At the PBEsol level, V_Ti^× in TiMnGaC in P-6m2 (32 atoms/cell) shows a DOS within ~0.4 eV of EF of 0.595 states/eV per atom, a spin polarization near the Fermi level of -15.44 %, a total spin moment per cell of 8.818 μ_B and a largest atomic spin magnetic moment of 1.549 μ_B.

At the LDA level, Y_Zr in ZrNi2Si2 in I4/mmm (1 in every 5 substituted) shows a DOS within ~0.4 eV of EF of 0.606 states/eV per atom.

At the PBEsol level, Nb_Ni in gamma′-trinickel aluminide (1 in every 24 substituted) shows a DOS within ~0.4 eV of EF of 0.872 states/eV per atom, a total spin moment per cell of 0.000 μ_B and a largest atomic spin magnetic moment of 0.000 μ_B.

At the LDA level, Cd_Ag in Zr3Ag in Pm-3n (1 in every 8 substituted) shows a DOS within ~0.4 eV of EF of 1.153 states/eV per atom.

At the PBEsol level, Cu substituting for Al in NbRu2Al in Fm-3m (1 in 8) shows a DOS within ~0.4 eV of EF of 0.401 states/eV per atom.

At the HLE17 level, Zr3Ti3SiAs2 in P31m shows a DOS within ~0.4 eV of EF of 0.713 states/eV per atom.

According to LDA, Ta_Nb in NbMo4 in I4/m (1 in every 5 substituted) has a DOS within ~0.4 eV of EF of 0.553 states/eV per atom.

According to PBEsol, V_Pd^× (next to 8 Pd and 4 Ti) in ScTiPd6 in P4/mmm (32 atoms/cell) (remark: doubtful) has a DOS within ~0.4 eV of EF of 0.515 states/eV per atom.

At the HSE06 level, a neutral Au interstitial in NbAu2Ag in Cm (36-atom cell) shows a DOS within ~0.4 eV of EF of 0.393 states/eV per atom.

At the r2SCAN level, Ti3Ir2NiInAl2 in Amm2 shows a DOS within ~0.4 eV of EF of 0.359 states/eV per atom.

At the r2SCAN+D3(BJ) level, Hf2Ti2Se5Te3 in Pm shows a DOS within ~0.4 eV of EF of 0.321 states/eV per atom.

According to r2SCAN, Cd substituting for Ge in A15 V3Ge in Pm-3n (1 in 8) has a DOS within ~0.4 eV of EF of 1.132 states/eV per atom.

At the SOGGA11 level, Mn2Co21B6 in Fm-3m shows a DOS within ~0.4 eV of EF of 1.373 states/eV per atom, a spin polarization near the Fermi level of -19.31 % and a largest atomic spin magnetic moment of 2.473 μ_B.

At the PBEsol level, F_O (site 3 of 4) in mullite-type Bi2Fe4O9 (1 in every 18 substituted) (remark: not the ground state) shows a DOS within ~0.4 eV of EF of 0.568 states/eV per atom, a spin polarization near the Fermi level of -62.34 %, a total spin moment per cell of 34.98 μ_B and a largest atomic spin magnetic moment of 3.768 μ_B.

At the r2SCAN level, C_S^× in V4ZnC2S in P-6m2 (32 atoms/cell) shows a DOS within ~0.4 eV of EF of 0.519 states/eV per atom.

According to AM05, C_N (next to 3 Al and 1 Mo) in MoAlN2 in P3m1 (25% C doping) has a DOS within ~0.4 eV of EF of 0.448 states/eV per atom.

According to r2SCAN, V_Zr^× in Sc2ZrAl5 in I4/mmm (32 atoms/cell) has a DOS within ~0.4 eV of EF of 0.490 states/eV per atom.

At the LDA level, Pt_Mg^× in MgPt3 in I4/mmm (32 atoms/cell) shows a DOS within ~0.4 eV of EF of 0.792 states/eV per atom.

At the r2SCAN+SOC level, V_Zn^× in HfRhPtZn in I-4m2 (32 atoms/cell) shows a DOS within ~0.4 eV of EF of 0.314 states/eV per atom.

According to HSE06, a vanadium-on-Nb substitution in TaNb2W4Mo in Pmmm (1 in every 8 substituted) has a DOS within ~0.4 eV of EF of 0.444 states/eV per atom.

At the r2SCAN+rVV10 level, O_i^× in NbFeB4 in P6/mmm (24 atoms/cell) shows a DOS within ~0.4 eV of EF of 0.328 states/eV per atom.

At the PBEsol level, Cd_Al (13-fold site) in TiFe2Al5 in I4/mmm (1 in every 20 substituted) shows a DOS within ~0.4 eV of EF of 0.820 states/eV per atom, a spin polarization near the Fermi level of -34.71 %, a total spin moment per cell of 7.521 μ_B and a largest atomic spin magnetic moment of 1.521 μ_B.

At the r2SCAN level, V_Hf^× (12-fold site) in Hf3Ni4Si4 in Immm (33 atoms/cell) shows a DOS within ~0.4 eV of EF of 0.463 states/eV per atom.

At the HSE12s level, V_Ag^× (site 4 of 4) in Ag4Al3 in R3m (28 atoms/cell) shows a DOS within ~0.4 eV of EF of 0.248 states/eV per atom.